DFT results

* LaCa<sub>2</sub>SbO<sub>6</sub> (0 0 1) (P2<sub>1</sub>/c, monoclinic), 12.3-Å-thick slab: r2SCAN+D4 (remark: doubtful: the cells may differ in a second way, such as a distortion that only some of them made, so their differences needn't come from the stated change) surface energy 1.57 J/m2
* ScYO<sub>4</sub> (0 1 0) (Cm, monoclinic), 7.1-Å-thick slab: DFT-PBEsol surface energy 1.28 J/m2
* Mg2Zr2Ti (I4/mmm), (110) surface, 8.5 Å film: PET-MAD-S 1.6 (machine-learned potential) surface energy 1.33 J/m2
* NiYP<sub>2</sub> (1 0 0) (I-4m2, tetragonal), 5.7-Å-thick slab: DFT-r2SCAN surface energy 1.71 J/m2
* Sb<sub>2</sub>OS<sub>2</sub> (1 1 0) (Cmc2<sub>1</sub>, orthorhombic), 3.7-Å-thick slab: DFT-PBEsol surface energy 0.29 J/m2
* Ba2Cu2HfS5 (C2/m), (010) surface, 5.8 Å film: DFT-r2SCAN surface energy 0.76 J/m2
* CoPtNi3 (R3m), (11-20) surface, 5.1 Å film: PET-OMat-S (machine-learned potential) surface energy 2.25 J/m2
* Sc<sub>2</sub>S<sub>3</sub> (0 1 0) (C2/c, monoclinic), 21.7-Å-thick slab: optB86b-vdW (remark: doubtful: it includes the strain energy of another functional's geometry) surface energy 0.67 J/m2